Q: What does G₀W₀@r2SCAN (with r2SCAN's spin-orbit coupling added) give for Tl2(BH4)Br (space group R3m)?
A: The calculated min. direct gap (G0W0, incl. SOC) is 4.38 eV and the smallest vertical gap minus band gap by single-shot GW including spin-orbit effects is 0.02 eV.

Task: estimate the G₀W₀@r2SCAN (with r2SCAN's spin-orbit coupling added) result for RbTlBi2S4 (space group R-3m).
Answer: calculated min. direct gap (G0W0, incl. SOC) 1.04 eV and smallest vertical gap minus band gap by single-shot GW including spin-orbit effects 0.00 eV

Q: What does G₀W₀@r2SCAN (with r2SCAN's spin-orbit coupling added) give for HgNbO3 (space group P-3)?
A: The calculated min. direct gap (G0W0, incl. SOC) is 4.17 eV and the smallest vertical gap minus band gap by single-shot GW including spin-orbit effects is 0.42 eV.

Task: estimate the G₀W₀@r2SCAN (with r2SCAN's spin-orbit coupling added) result for trigonal BaZnAsH (space group #156).
Answer: calculated min. direct gap (G0W0, incl. SOC) 2.07 eV and smallest vertical gap minus band gap by single-shot GW including spin-orbit effects 0.18 eV

Q: What does G₀W₀@r2SCAN (with r2SCAN's spin-orbit coupling added) give for trigonal Ba2AuN (space group #164)?
A: The calculated min. direct gap (G0W0, incl. SOC) is 0.96 eV and the smallest vertical gap minus band gap by single-shot GW including spin-orbit effects is 0.00 eV.

Task: estimate the G₀W₀@r2SCAN (with r2SCAN's spin-orbit coupling added) result for BaAu2(SO4)4 (space group I422).
Answer: calculated min. direct gap (G0W0, incl. SOC) 4.53 eV and smallest vertical gap minus band gap by single-shot GW including spin-orbit effects 0.03 eV

Task: estimate the G₀W₀@r2SCAN (with r2SCAN's spin-orbit coupling added) result for monoclinic Rb4Ta3SbO12 (space group #5).
Answer: calculated min. direct gap (G0W0, incl. SOC) 5.85 eV and smallest vertical gap minus band gap by single-shot GW including spin-orbit effects 0.00 eV

Task: estimate the G₀W₀@r2SCAN (with r2SCAN's spin-orbit coupling added) result for trigonal NaBa2NH2 (space group #164).
Answer: calculated min. direct gap (G0W0, incl. SOC) 2.36 eV and smallest vertical gap minus band gap by single-shot GW including spin-orbit effects 0.10 eV

Q: What does G₀W₀@r2SCAN (with r2SCAN's spin-orbit coupling added) give for cubic digold sulfide (Au2S) (space group #224)?
A: The calculated min. direct gap (G0W0, incl. SOC) is 2.78 eV and the smallest vertical gap minus band gap by single-shot GW including spin-orbit effects is 0.00 eV.

Q: What does G₀W₀@r2SCAN (with r2SCAN's spin-orbit coupling added) give for chalcopyrite LiInS2 (space group I-42d)?
A: The calculated min. direct gap (G0W0, incl. SOC) is 3.84 eV and the smallest vertical gap minus band gap by single-shot GW including spin-orbit effects is 0.00 eV.

Q: What does G₀W₀@r2SCAN (with r2SCAN's spin-orbit coupling added) give for monoclinic BeHI (space group #14)?
A: The calculated min. direct gap (G0W0, incl. SOC) is 6.33 eV and the smallest vertical gap minus band gap by single-shot GW including spin-orbit effects is 0.00 eV.

Q: What does G₀W₀@r2SCAN (with r2SCAN's spin-orbit coupling added) give for RbSbF4 (space group P21/m)?
A: The calculated min. direct gap (G0W0, incl. SOC) is 7.26 eV and the smallest vertical gap minus band gap by single-shot GW including spin-orbit effects is 0.02 eV.

Task: estimate the G₀W₀@r2SCAN (without spin-orbit coupling, for such light atoms) result for tetragonal KF2 (space group #139).
Answer: calculated min. direct gap (G0W0, incl. SOC) 4.47 eV and smallest vertical gap minus band gap by single-shot GW including spin-orbit effects 0.09 eV

Task: estimate the G₀W₀@r2SCAN (with r2SCAN's spin-orbit coupling added) result for chalcopyrite cadmium tin diphosphide (space group #122).
Answer: calculated min. direct gap (G0W0, incl. SOC) 1.17 eV and smallest vertical gap minus band gap by single-shot GW including spin-orbit effects 0.00 eV

Task: estimate the G₀W₀@r2SCAN (with r2SCAN's spin-orbit coupling added) result for rhombohedral Sr2AsBr (space group #166).
Answer: calculated min. direct gap (G0W0, incl. SOC) 2.52 eV and smallest vertical gap minus band gap by single-shot GW including spin-orbit effects 0.00 eV

Q: What does G₀W₀@r2SCAN (with r2SCAN's spin-orbit coupling added) give for RbTlBr2 (space group Fm-3m)?
A: The calculated min. direct gap (G0W0, incl. SOC) is 5.39 eV and the smallest vertical gap minus band gap by single-shot GW including spin-orbit effects is 0.36 eV.

Q: What does G₀W₀@r2SCAN (with r2SCAN's spin-orbit coupling added) give for cubic BaIrTlH6 (space group #216)?
A: The calculated min. direct gap (G0W0, incl. SOC) is 3.27 eV and the smallest vertical gap minus band gap by single-shot GW including spin-orbit effects is 0.04 eV.

Task: estimate the G₀W₀@r2SCAN (with r2SCAN's spin-orbit coupling added) result for orthorhombic calcium bromide chloride (CaBrCl) (space group #31).
Answer: calculated min. direct gap (G0W0, incl. SOC) 6.81 eV and smallest vertical gap minus band gap by single-shot GW including spin-orbit effects 0.00 eV

Q: What does G₀W₀@r2SCAN (with r2SCAN's spin-orbit coupling added) give for Cs2S (space group P63/mmc)?
A: The calculated min. direct gap (G0W0, incl. SOC) is 4.21 eV and the smallest vertical gap minus band gap by single-shot GW including spin-orbit effects is 0.05 eV.

Q: What does G₀W₀@r2SCAN (with r2SCAN's spin-orbit coupling added) give for orthorhombic Na2AsH (space group #63)?
A: The calculated min. direct gap (G0W0, incl. SOC) is 2.44 eV and the smallest vertical gap minus band gap by single-shot GW including spin-orbit effects is 0.00 eV.

Q: What does G₀W₀@r2SCAN (with r2SCAN's spin-orbit coupling added) give for KBiS2 (space group R-3m)?
A: The calculated min. direct gap (G0W0, incl. SOC) is 2.05 eV and the smallest vertical gap minus band gap by single-shot GW including spin-orbit effects is 0.34 eV.

Q: What does G₀W₀@r2SCAN (with r2SCAN's spin-orbit coupling added) give for orthorhombic Ba3Al2N4 (space group #52)?
A: The calculated min. direct gap (G0W0, incl. SOC) is 2.89 eV and the smallest vertical gap minus band gap by single-shot GW including spin-orbit effects is 0.09 eV.

Task: estimate the G₀W₀@r2SCAN (with r2SCAN's spin-orbit coupling added) result for tetragonal lead(II) tellurite.
Answer: calculated min. direct gap (G0W0, incl. SOC) 4.28 eV and smallest vertical gap minus band gap by single-shot GW including spin-orbit effects 0.24 eV

Task: estimate the G₀W₀@r2SCAN (with r2SCAN's spin-orbit coupling added) result for BiSF (space group P4/nmm).
Answer: calculated min. direct gap (G0W0, incl. SOC) 2.19 eV and smallest vertical gap minus band gap by single-shot GW including spin-orbit effects 0.21 eV